Calculated properties

## YAg4 (I4/m)
r²SCAN results
density of states at the Fermi energy: 0.36 per eV per atom

## AuCrPd4 (#12)
r²SCAN results
density of states at the Fermi energy: 0.95 per eV per atom

## Er5Sb3 (#62)
r2SCAN+rVV10 results
density of states at the Fermi energy: 0.63 per eV per atom

## Ni2PdY5 (#140)
r²SCAN results
density of states at the Fermi energy: 0.90 per eV per atom

## FeSb5Ti10 (#97)
r²SCAN results
density of states at the Fermi energy: 0.74 per eV per atom

## Fe4VZr5 (#123)
r²SCAN results
density of states at the Fermi energy: 0.47 per eV per atom

## AgHf2Pt3 (#99)
r²SCAN results
density of states at the Fermi energy: 0.28 per eV per atom

## Cu4GaSn3Sr2 (#115)
r²SCAN results
density of states at the Fermi energy: 0.41 per eV per atom

## Er3Ni6Ga2 (Im-3m)
r²SCAN results
density of states at the Fermi energy: 0.58 per eV per atom

## Br2La4OsPt (#10)
r2SCAN+rVV10 results
density of states at the Fermi energy: 0.32 per eV per atom

## Au4Cu2Pd5 (#12)
r²SCAN results
density of states at the Fermi energy: 0.48 per eV per atom

## CuPt2Zn8 (#71)
r²SCAN results
density of states at the Fermi energy: 0.25 per eV per atom